- rearranged form of amorphous SiO2 with F, recoil ejection of O from the surface, kick along the outward normal to the O atom, which has 2 O-Si bonds to the surface and lies 0.80 Å below the highest atom, 1.45 nm² cell at 0 K: r²SCAN molecular dynamics (remark: not checked against measurements; a learned potential made the glass) outward kinetic energy left to the O once it has escaped (estimated after a recoil of 11.19 eV) 0.21 eV, outward kinetic energy left to the O once it has escaped (estimated after a recoil of 13.53 eV) 3.07 eV
- fluorinated monoclinic HfO2(001), with 7.6 bridging F per nm², recoil ejection of O from the surface, outward normal impulse on the oxygen atom, bound to the surface via 2 hafnium neighbors and recessed 0.21 Å from the highest atom, 1.06 nm² simulation cell at 0 K: r²SCAN molecular dynamics (remark: not checked against measurements) outward kinetic energy left to the O once it has escaped (estimated after a recoil of 10.74 eV) 0.41 eV, outward kinetic energy left to the O once it has escaped (estimated after a recoil of 14.01 eV) 3.81 eV
- monolayer of MoS2, then modified (S replaced by O: 0.7 per nm²), recoil ejection of O from the surface, outward normal impulse on the oxygen atom, bound to the surface via 3 molybdenum neighbors and recessed 0.54 Å from the highest atom, 1.40 nm² simulation cell at 0 K: r²SCAN molecular dynamics (remark: not checked against measurements) outward kinetic energy left to the O once it has escaped (estimated after a recoil of 7.756 eV) 0.48 eV, outward kinetic energy left to the O once it has escaped (estimated after a recoil of 8.058 eV) 0.79 eV, outward kinetic energy left to the O once it has escaped (estimated after a recoil of 8.697 eV) 1.48 eV, outward kinetic energy left to the O once it has escaped (estimated after a recoil of 10.13 eV) 2.96 eV
- bare rutile GeO2(110), recoil ejection of O from the surface, outermost O atom with 2 O-Ge bonds to the surface, recoil along the outward surface normal, 1.07 nm² cell, 0 K: r²SCAN molecular dynamics (remark: not checked against measurements) outward kinetic energy left to the O once it has escaped (estimated after a recoil of 7.282 eV) 0.25 eV, outward kinetic energy left to the O once it has escaped (estimated after a recoil of 9.396 eV) 2.53 eV
- initially bare W(110), then modified (added O: 3.5 per nm²), recoil ejection of O from the surface, kick along the outward normal to the O atom, which has 3 O-W bonds to the surface and is outermost, 0.85 nm² cell at 0 K: r²SCAN molecular dynamics (remark: not checked against measurements) outward kinetic energy left to the O once it has escaped (estimated after a recoil of 7.79 eV) 0.20 eV, outward kinetic energy left to the O once it has escaped (estimated after a recoil of 10.79 eV) 3.24 eV
- fluorinated monoclinic ZrO2(-111), with 18.0 F per nm², recoil ejection of O from the surface, kick along the outward normal to the O atom, which has 3 O-Zr bonds to the surface and lies 1.89 Å below the highest atom, 1.33 nm² cell at 0 K: r²SCAN molecular dynamics (remark: not checked against measurements) outward kinetic energy left to the O once it has escaped (estimated after a recoil of 11.11 eV) 0.33 eV, outward kinetic energy left to the O once it has escaped (estimated after a recoil of 13.61 eV) 3.21 eV